Computed values

According to r²SCAN ΔSCF on r²SCAN+rVV10 geometries, a C atom (in a molecule with no bond to the surface; bonded to 2 H and 2 C) of intact adsorbed Si(nPr)(OMe)3 on a-SiO2 functionalized with OH at 4.1 groups/nm² (0.69 nm⁻² coverage) (remark: not checked against measurements; one small patch, and a learned potential made the glass; the surface is metastable, as it has a lower form) has a core-level C 1s binding-energy shift (relative to C bonded to 2 H and 2 C in gaseous Si(nPr)(OMe)3) of -0.50 eV, an initial-state part of the C 1s shift (relative to C bonded to 2 H and 2 C in gaseous Si(nPr)(OMe)3) of 0.29 eV and a final-state (screening) part of the C 1s shift (relative to C bonded to 2 H and 2 C in gaseous Si(nPr)(OMe)3) of -0.79 eV. According to PBEsol ΔSCF on r²SCAN+rVV10 geometries, a C atom (bonded to 3 H and N; one of 6 alike) of intact adsorbed SiH(NMe2)3 on a-Al2O3 functionalized with OH at 7.2 groups/nm² (0.90 nm⁻² coverage) (remark: not checked against measurements; one small patch, and a learned potential made the glass; the surface is metastable, as it has a lower form) has a core-level C 1s binding-energy shift (relative to C bonded to 3 H and N in gaseous SiH(NMe2)3) of 0.08 eV. At the r²SCAN ΔSCF on r²SCAN+rVV10 geometries level, a C atom (in C3H7Cl2Si; bonded to 2 H and 2 C) of the adsorbed product of the step O-H* + Si(nPr)Cl3 → O-Si(nPr)Cl2* + HCl on monoclinic HfO2(-111) hydroxylated to 2.3 bridged and 2.3 terminal OH groups/nm² (0.76 nm⁻² coverage) (remark: not checked against measurements; the product may have lower forms) shows a core-level C 1s binding-energy shift (relative to C bonded to 2 H and 2 C in gaseous Si(nPr)Cl3) of -1.71 eV, an initial-state part of the C 1s shift (relative to C bonded to 2 H and 2 C in gaseous Si(nPr)Cl3) of -0.80 eV and a final-state (screening) part of the C 1s shift (relative to C bonded to 2 H and 2 C in gaseous Si(nPr)Cl3) of -0.91 eV. According to r²SCAN ΔSCF on r²SCAN+rVV10 geometries, a C atom (in C3H9Si; bonded to 3 H and Si; one of 3 alike) of reacted SiHMe3 (split into C3H9Si (on O) and H (on Ru)) on Ru(0001) with a quarter monolayer of atomic oxygen adsorbed at hcp hollows in a (2×2) arrangement (0.99 nm⁻² coverage) (remark: not checked against measurements; other products may be lower; the hole is probably overscreened in this small cell) has a core-level C 1s binding-energy shift (relative to C bonded to 3 H and Si in gaseous SiHMe3, after adding the adsorbate-free surface's work function) of -0.56 eV and a final-state (screening) part of the C 1s shift (relative to C bonded to 3 H and Si in gaseous SiHMe3, after adding the adsorbate-free surface's work function) of -1.67 eV. According to PBEsol ΔSCF on r²SCAN+rVV10 geometries, a C atom (bonded to 3 H and C; one of 4 alike) of intact adsorbed Si(OEt)4 on clean Mo(110) (0.89 nm⁻² coverage) (remark: not checked against measurements; partly dissociated, with a bond stretched by over 18%; the hole is probably overscreened in this small cell; a charge-transfer final state, so the main line may lie higher) has a core-level C 1s binding-energy shift (relative to C bonded to 3 H and C in gaseous Si(OEt)4, after adding the adsorbate-free surface's work function) of -0.07 eV.